Simulation summary

Within HISS, an interstitial O2 molecule in amorphous Ga-Zn oxide (Ga:Zn = 1:5) (at a site beside a void where it rests at charge 0 as a triplet O2 molecule, with O bonded to Zn at 2.49 Å, and O bonded to no metal) (remark: a learned potential made the glass; not checked against measurements, and a related check on crystals missed; one site in one model) is found to have a (0/-2) defect level below the bottom of the conduction band of 0.99 eV, a (0/-1) defect level below the bottom of the conduction band of 1.01 eV and a (-1/-2) defect level below the bottom of the conduction band of 0.96 eV. a single Cl-for-O substitution in an amorphous oxide with cation composition In:Ga:Zn = 2:1:2 (O site originally coordinated by two Zn at 2.03 and 2.08 Å and two In at 2.11 and 2.25 Å) was studied in HISS (remark: a learned potential made the glass; not checked against measurements; one site in one model; includes a lasting rearrangement of the glass), where its (+1/-1) defect level below the bottom of the conduction band equals -0.71 eV. Within DD-PBE0, interstitial O in amorphous In-Ga-Zn oxide (In:Ga:Zn = 5:1:6) (at a site where it rests at charge 0 as a peroxide ion, with O bonded to Ga at 1.88 Å, In at 2.37 Å, and O bonded to Zn at 2.01 Å, Zn at 2.12 Å, In at 2.36 Å) (remark: a learned potential made the glass; not checked against measurements, and a related check on crystals missed; one site in one model; includes a lasting rearrangement of the glass) is found to have a (0/-2) defect level below the bottom of the conduction band of 1.25 eV and a (0/-2) defect level above the top of the valence band of 1.66 eV. Within DD-PBE0, amorphous indium gallium oxide (1:1 In:Ga) with one O replaced by F (at an O position whose bonds measured 1.84 and 1.85 Å to Ga and 2.18 Å to In before the defect was introduced) (remark: a learned potential made the glass; not checked against measurements; one site in one model) is found to have a (+1/-1) defect level below the bottom of the conduction band of -0.54 eV. amorphous indium zinc oxide (1:1 In:Zn) with one O replaced by N (at an O position whose bonds measured 1.87 and 1.95 Å to Zn and 2.03 Å to In before the defect was introduced) was studied in HSE06 (relaxed in HSE06) (remark: a learned potential made the glass; not checked against measurements, and a related check on crystals missed; one site in one model), where its donor ionization energy (+1/0) equals 0.55 eV and its (+1/0) defect level above the top of the valence band equals 1.57 eV. Within DD-PBE0, a +2 charged peroxide defect (self-trapped holes) in amorphous Ga2O3 (on atoms within a few Å of an O site at the top of the valence band, originally bonded to Ga at 1.78 Å, Ga at 1.78 Å) (remark: a learned potential made the glass; not checked against measurements, and a related check on crystals missed; one site in one model) is found to have a (+2/0) defect level below the bottom of the conduction band of 3.20 eV and a (+2/0) defect level above the top of the valence band of 1.77 eV. a single Cl-for-O substitution in an amorphous oxide with cation composition In:Ga:Zn = 1:3:2 (O site with Ga–O = 1.89 Å and Zn–O = 1.99, 1.99, 2.00 Å before defect formation) was studied in HISS (remark: a learned potential made the glass; not checked against measurements; one site in one model; the ion has left its site, so it's more like an interstitial near a neutral vacancy; includes a lasting rearrangement of the glass), where its (+1/-1) defect level below the bottom of the conduction band equals -0.43 eV. a single N-for-O substitution in an amorphous oxide with cation composition In:Ga:Zn = 5:1:3 (original O-site coordination: 1 Zn + 2 In at 1.99, 2.05 and 2.09 Å, respectively) was studied in r2SCAN (remark: a learned potential made the glass; not checked against measurements, and a related check on crystals missed; a single hole may be bound too weakly; one site in one model; in a larger cell the conduction band may take its electrons), where its (0/-1) defect level below the bottom of the conduction band equals -0.32 eV and its acceptor ionization energy (0/-1) equals 1.40 eV.